compound & symmetry & theory & remark & formation energy referenced to the C2 phases of CsTaOCl4 and CsTaOBr4 [meV per atom] \\
\hline
TaCsOBr2Cl2 & #5 & B3PW91 & doubtful: it includes the strain energy of another functional's geometry & -1.796 \\